Within HSE12, Sc3As2Te (P63/mmc) is found to have an average DOS within approximately ±0.4 eV of the Fermi level of 0.228 states/eV per atom.
Within rVV10, trigonal IrNi₃Se₈ (P3̄m1, #164) is found to have a calculated energy band gap of 0.00 eV.
trigonal Fe₅Rh (P3̄m1, #164) was studied in DFT (PBEsol), where its unit-cell parameter a equals 4.049 Å and its lattice constant c equals 4.974 Å.
The neutral B interstitial (Bᵢ) in tetragonal ScHf₂Al₉ (P4/mmm, #123) (24-atom supercell) was studied in DFT (r2SCAN), where its average DOS within approximately ±0.4 eV of the Fermi level equals 0.348 states/eV per atom.